Calculated properties

1. clean In<sub>0.5</sub>Ga<sub>0.5</sub>As(110) surface, N atom (bonded to 2 C and Si, and to In of the surface) of intact adsorbed SiMe2(NMe2)2, surface concentration Γ = 0.69 nm⁻²: r²SCAN+rVV10 (remark: the alloy is an ordered stand-in) N-C bond distance 1.48 Å, N-Si bond distance 1.82 Å, adsorbate–surface N–In bond length 2.39 Å, height above the topmost non-hydrogen atom of the adsorbate-free surface 1.7 Å
2. rearranged form of amorphous Al2O3 with F, then modified (O replaced by 2 F: 0.9 per nm²), recoil ejection of AlF from the surface, one trajectory at a recoil energy of 27.5 eV, collective outward-normal kick to AlF including bridging ligands, 3 Al-O, 1 Al-F and 1 F-Al surface bonds, Al 3.95 Å below the highest atom, 1.11 nm² cell, 0 K: r²SCAN molecular dynamics (remark: a learned potential made the glass) maximum slab-atom displacement d<sub>max</sub> as the AlF clears the surface 3.19 Å
3. one Ne atom on free-standing monolayer 1H-MoS2 with a vacancy of one Mo and three of its S neighbours (cut from the upper face): rev-vdW-DF2 on r²SCAN+rVV10 geometries (remark: r2SCAN+rVV10 missed its lab check on the few such cases measured; the defect has reconstructed, with an atom moved to another site) upper-side physisorption binding energy, negative if binding is favourable -0.049 eV, adsorption energy (in its physisorption well on the way out below, negative if bound) -0.051 eV
4. SiH<sub>3</sub>N(CH<sub>3</sub>)<sub>2</sub>* → SiH<sub>2</sub>N(CH<sub>3</sub>)<sub>2</sub>* + H* on the Si-terminated CoSi<sub>2</sub>(111) surface with 3.6 N(CH<sub>3</sub>)<sub>2</sub>/nm² preadsorbed, 1.12 nm² surface supercell: r²SCAN+rVV10//rev-vdW-DF2 (remark: the same calculation in rev-vdW-DF2 missed its lab check on clean surfaces' barriers) transition-state energy relative to the adsorbed reactant 0.76 eV, apparent activation energy relative to the gas-phase reactant 0.26 eV
5. an extra Rh atom in amorphous Y2Si2O7, charge 0, mean over cells' lowest sites: PBEsol on r²SCAN geometries (remark: not checked against measurements; a learned potential made the glass) dissolution energy relative to bulk Rh 3.34 eV, solution energy (atomic Rh reference) -3.33 eV
6. amorphous ternary oxide containing gallium and zinc in a mole ratio of 2 to 1, O atom (of a hydroxyl; neighbours Ga at 1.85 Å (which has 4 O), Ga at 1.87 Å (4 O); H at 1.053 Å; 1.05 Å from the defect) at interstitial H (charge +1; as a hydroxyl; nearest metals Ga at 2.2 Å, Ga at 2.4 Å, Ga at 2.6 Å, Ga at 3.1 Å and Zn at 3.3 Å): r²SCAN with half a core hole (remark: such values missed their lab check; a learned potential made the glass) O K-edge absorption onset shift relative to the same atom without the defect 2.17 eV, shift in the center of gravity of the O K-edge absorption relative to the same atom without the defect 1.78 eV
7. monoclinic Ga<sub>2</sub>O<sub>3</sub>, Se dopant on an O site, 3-coordinated O site (2 octahedral Ga neighbours), q = +2, off-center Se, phonon–free-carrier scattering excluded, N<sub>defect</sub> = 1×10²⁰ cm⁻³, averaged over directions: PBEsol (partly with r²SCAN force constants) + T-matrix and Boltzmann transport (remark: the same calculation in r2SCAN missed its lab check on dopants that give free carriers; the defect's scattering is probably a little low; probably a little high, from the phonon mesh) reduction in lattice thermal conductivity at 300 K 30 %, defect contribution to the thermal resistivity at 300 K 26 m K/kW
8. isolated Mn_ad on Rh(111) (biaxial tension, ε = 1.5%): r²SCAN+rVV10 (remark: this method missed its lab check on metal adatoms; the slab's magnetism may be an artefact) adsorption energy referenced to the isolated gas-phase atom (negative if bound) -3.753 eV
9. the reaction Al(C2H5)3F* + RuF4* → Al(C2H5)2F* + Ru(C2H5)F4* on Al/Ru-terminated RuAl(110): rev-vdW-DF2 (remark: this method missed its lab check; a bond is so stretched that an adsorbate may be little more than its pieces; the barrier may be far too high, as the path may not begin at the reactant's lowest pose; the path's real top is probably higher; only an estimate, as no saddle converged; further bonds break past the saddle) activation energy relative to the separately adsorbed reactants 1.87 eV
10. clean monoclinic ZrO<sub>2</sub>(-111) surface, C atom (bonded to 2 O and C, and to O of the surface) of intact adsorbed EtCOOH, surface concentration Γ = 0.75 nm⁻²: r²SCAN ΔSCF on r²SCAN+rVV10 geometries (remark: its lab check passed, but had no case like this; at best metastable, as a reacted form is lower; a bond of the surface opens) C 1s binding energy (referenced to the vacuum level of the adsorbate-free surface, calibrated to one measured line) 294.07 eV
11. Ir(111) with fcc-site O at one-quarter-monolayer coverage in a (2×2) arrangement, band of the bend of CH bonded to two C and Pt (mixed with the rock of CH3 bonded to Pt; the 6th highest in wavenumber of 6 such; 3 modes per cell) at the reacting site after the step Pt(MeCp)Me3 → C9H15Pt* + H* (Pt(MeCp)Me3 dissociates at a C-H bond of the ring's methyl), 1.0 nm² supercell: r²SCAN+rVV10 (remark: such values missed their lab check in r2SCAN+rVV10; the product may have lower forms) harmonic frequency ω of the band's lowest-frequency mode 821 cm⁻¹, highest harmonic frequency in the band 861 cm⁻¹
12. Au(111) surface carrying 13.7 adsorbed chlorine atoms per nm², with no termination before adsorption, reaction 1/2 Cl2(g) → Cl(surface), surface unit cell of 0.87 nm²: rev-vdW-DF2//r²SCAN+rVV10 (remark: r2SCAN+rVV10 missed its lab check; a rebuilt layer, which a real surface needn't reach) mean ΔE<sub>rxn</sub> from zero up to this coverage -0.73 eV, average reaction energy from 10.3 per nm² to this coverage -0.47 eV
13. initially bare Ge(100), with buckled dimers (p(2×2)), then modified (added HF: 3.1 per nm²), recoil ejection of GeF from the surface, kick along the outward normal to the group GeF as a whole, which has 3 Ge-Ge bonds to the surface and whose Ge lies 1.66 Å below the highest atom, 1.28 nm² cell at 0 K, one trajectory after a recoil of 6.811 eV: r²SCAN molecular dynamics sphere-integrated magnetic moment on the GeF fragment after 143.8 fs 0.18 μB, sphere-integrated magnetic moment on the GeF fragment after 178.3 fs 0.26 μB, sphere-integrated magnetic moment on the GeF fragment after 215.8 fs 0.31 μB
14. bare Mo(110), surface Mo atom (bonded to H and 10 Mo, and to C and Pt of the adsorbate; 0.1 Å above the adsorbate-free surface's top heavy atom; one of 2 alike) beside intact adsorbed Pt(MeCp)Me3, coverage 0.89 per nm²: r²SCAN ΔSCF on r²SCAN+rVV10 geometries (remark: its lab check passed, but had no case like this; partly dissociated, with a bond stretched by over 18%) Mo 3d5/2 BE (vs. E<sub>F</sub>, one-point calibration to experiment) 227.88 eV, ΔE<sub>B</sub>(Mo 3d5/2) relative to the substrate line -0.02 eV, Mo 3d5/2 XPS shift due to initial-state effects, measured from the substrate's own peak 0.10 eV, final-state contribution to the Mo 3d5/2 core-level shift relative to the substrate peak -0.12 eV
15. amorphous-phase AlOF, ligand transfer F* + HI → I* + HF, which hands I to a top Al atom (originally bonded to 4 F and 2 O), surface unit cell of 1.39 nm²: r²SCAN+rVV10 (remark: not checked against measurements; one site of one small amorphous model; the starting site has a lower form) E<sub>ads</sub> before reaction (negative = bound) -0.70 eV, ΔE<sub>r</sub> from isolated reactants to desorbed products 0.52 eV, reaction energy from the separated reactants to the adsorbed products, before desorption 0.32 eV, desorption energy of the product molecule 0.20 eV
16. free-standing (100) slab of polar orthorhombic (Pca21) Hf<sub>0.5</sub>Zr<sub>0.5</sub>O<sub>2</sub> with 6 cation layers, polar axis c, Hf and Zr in alternate planes, 1×2 cell, bare, doped with 1 Ta for Hf and 1 N for O per 51 Å² cell, dopants in the second cation layer at the face with the lower vacuum level before doping: r²SCAN+rVV10 (remark: not checked against measurements; the doped film is only metastable) Ta solution energy with monoclinic TaON as source and monoclinic HfO<sub>2</sub> as sink 0.374 eV per Ta, vacuum-level step of the doped film minus that of the undoped film (each as the originally higher-level face minus the other) 0.07 eV
17. Mo3Al (Pm-3n), Cr3Si-type structure, in shear on (001) along [010], other stresses relaxed: PBEsol shear stress (true) at 1.4% applied shear strain 1.56 GPa, shear stress (true) at 3.5% applied shear strain 3.89 GPa, shear stress (true) at 7% applied shear strain 7.69 GPa, shear stress (true) at 10.5% applied shear strain 11.3 GPa, shear stress (true) at 14% applied shear strain 14.6 GPa, shear stress (true) at 17.5% applied shear strain 17.5 GPa
18. amorphous multicomponent oxide with In, Ga and Zn cations in a mole ratio of 2:3:1, In atom (bonded to 6 O; 3.73 Å from the defect) at an O vacancy (charge 0; the missing O was bonded to 2 In and 2 Ga; nearest metals Ga at 1.7 Å, In at 1.9 Å, Ga at 2.6 Å, In at 2.7 Å and Ga at 3.6 Å): LAK on r²SCAN geometries (remark: such values missed their lab check, which had only other elements; a learned potential made the glass) ¹¹⁵In C_Q -263 MHz
19. cubic NiSi<sub>2</sub> (Fm-3m, cubic), vacancy-mediated La diffusion, on the Si sublattice, in a pair with one Si vacancy: PBEsol on r²SCAN geometries (remark: the same calculation in r2SCAN missed its lab check; an upper bound) extrinsic diffusion activation energy (fixed vacancy concentration) -1.05 eV
20. amorphous multicomponent oxide with In, Ga and Zn cations in a mole ratio of 3:1:1, O atom (bonded to 3 In; 2.73 Å from the defect) at an O vacancy with one H 4.0 Å away (charge -1; as H on metal; the missing O was bonded to 2 In and 2 Zn; the metals nearest to the vacant site are Ga at 1.6 Å, In at 1.6 Å, Zn at 2.1 Å, Ga at 3.2 Å and Zn at 3.4 Å): r²SCAN (remark: such values missed their lab check; a learned potential made the glass; it may ionize in a larger cell; metals trap two of the electrons, and in HSE06 such forms are almost never as stable as charge +1) nuclear quadrupole coupling constant C_Q of ¹⁷O 6.07 MHz, asymmetry η<sub>Q</sub> of the quadrupole coupling tensor 0.45
21. zincite (ZnO), Pb dopant on a Zn site, spin magnetic moments of 0 and 1 μB in charge states +2 and +1, respectively: HSE06 (remark: from an extrapolated curve; such barriers missed their lab check, and real ones can be far lower) electron capture barrier E<sub>b</sub> (classical, CCD, initial charge state q = +2) 0.14 eV
22. cubic WN (Pm-3m, cubic), argon trapped by the nitrogen vacancy, Ar surrounded by 4 W and 8 N, including the cost of creating the vacancy, relative to gas-phase Ar and pure elemental N: RPBE on rescaled r²SCAN geometries (remark: not checked against measurements) energy of solution ΔE<sub>sol</sub> (ZPE not included) 8.51 eV, ZPE-corrected solution energy (ZPE from r2SCAN) 8.56 eV
23. gaseous Cr(CO)5(NH3), name: amminepentacarbonylchromium: ωB97M-V//ωB97X-D3(BJ) (remark: not checked against measurements; the double hybrid and the other functionals disagree) IP_vert 7.26 eV
24. the product complex of the gas-phase protolysis Hf(N(CH3)2)3Cp + HCOOH → Hf(N(CH3)2)3(HCOO) + CpH, singlet: ωB97X-D3(BJ) d(H–C) for the bond formed by the reaction 1.10 Å, H-C Mayer bond order (bond formed by the reaction) 0.91
25. one additional Cl atom incorporated in an amorphous Ti<sub>42</sub>C<sub>17</sub>N<sub>41</sub> matrix, avg. across cells: r²SCAN (remark: not checked against measurements; a site's energy may be too low, if the glass itself settled; a most stable site has a host atom moved to another place, and a lower one may have been missed; a learned potential made the glass) ZPE correction to the solution energy at the lowest-energy site, relative to gaseous Cl<sub>2</sub> 0.03 eV
26. In-doped ZnTe (F-43m, 2.8×10²⁰ cm⁻³, 1.56% of Zn sites substituted), neutral dopant repeated periodically, cell clamped at the dopant-free r2SCAN+rVV10 lattice, SO coupling ignored: r²SCAN (remark: not checked against measurements; its carriers are neither clearly free nor bound) calculated majority-spin in-gap impurity band centroid above the valence band edge 1.76 eV, calculated onset of the in-gap majority-spin impurity band (VBM set to zero) 1.52 eV, calculated highest energy of the dopant-induced gap band in the majority spin channel with respect to the VBM 1.82 eV, occupation of the spin-up (majority) impurity band in the bandgap 94 %, proportion of the impurity-induced majority-spin gap states residing on indium 35 %, weight of the majority-spin in-gap impurity band on the neighbors of In 47 %
27. amorphous InGaZnO<sub>4</sub> surface with 6.9 OH groups per nm², band of the bend of OH bonded to Ga and In (the 2nd highest in wavenumber of 4 such; one mode per cell) at the reacting site before the step O-H* + O-WF5* → (O)2WF4* + HF (earlier: WF6 binds at O-H and loses F as HF), 1.2 nm² supercell: r²SCAN+rVV10 (remark: not checked against measurements; one small patch, and a learned potential made the glass) infrared band strength per cell for out-of-plane polarisation 1.8 km/mol
28. monoclinic HfO2 (P21/c), interstitial W, net spin 0 μB at charge +2 and 1 μB at charge +1: DD-r²SCAN (remark: a lower electronic state was found; other motions may carry the capture; the host also self-traps holes; such barriers missed their lab check, and real ones can be far lower) nonradiative hole capture barrier in the Marcus approximation, charge state +1 before capture 1.52 eV
29. amorphous ternary oxide containing indium and gallium in a mole ratio of 2 to 1, H atom (of a hydroxyl; nearest O at 0.973 and 2.42 Å; its O has In at 2.21 Å (which has 6 O), In at 2.27 Å (5 O), In at 2.33 Å (5 O)) at interstitial H (charge -1; as a hydroxyl; nearest metals In at 2.6 Å, In at 2.6 Å, In at 2.8 Å, In at 2.9 Å and In at 3.3 Å): HSE06 on r²SCAN geometries (remark: such values missed their lab check, which had only other elements; a learned potential made the glass; metals trap two of the electrons, and in HSE06 such forms are almost never as stable as charge +1) NQCC C_Q for ²H 0.279 MHz, asymmetry η<sub>Q</sub> of the quadrupole coupling tensor 0.04
30. amorphous ternary oxide containing indium and zinc in a mole ratio of 1 to 5, O atom (neighbours Zn at 1.90 Å (which has 4 O), Zn at 1.92 Å (4 O), Zn at 1.96 Å (4 O), In at 2.22 Å (5 O)), defect-free quenched configuration #1, spectral broadening 1 eV, measured ZnO peak used as the energy calibration standard: r²SCAN with a full core hole (remark: not checked against measurements; a learned potential made the glass) O K-edge peak absorption cross section (single peak) 1.03 Mb
31. hexagonal ZrB<sub>2</sub> (P6/mmm, hexagonal), vacancy-mediated Ag diffusion, on the Zr sublattice, in a pair with one Zr vacancy: RPBE on r²SCAN geometries (remark: not checked against measurements; activation energies built on it missed their lab check) migration energy in the (001) plane 4.57 eV, upper bound on the migration barrier for three-dimensional diffusion 7.95 eV, energy of the highest solute–vacancy exchange transition state above the lowest-energy solute–vacancy pair 0.68 eV
32. hexagonal Zr (P6<sub>3</sub>/mmc, hexagonal), F<sub>i</sub> migration, highest saddle point along the three-dimensional migration path, F with 4 Zr in its first coordination shell: r²SCAN energy ħω of the lower of the two F modes transverse to the diffusion path (frozen lattice) 49 meV, higher vibrational energy ħω of F perpendicular to the migration path (host atoms fixed) 50 meV